A surface Y atom (bonded to 5 O; 1.2 Å below the surface's top heavy atom; one of 3 alike) of hydroxylated bixbyite Y2O3(111), with 3.1 bridging OH per nm² was studied in r²SCAN on r²SCAN+rVV10 geometries, where its Bader charge of Y (ground state) equals 2.18 e and its Bader charge of Y (with the core hole, counting its charge) equals 2.47 e.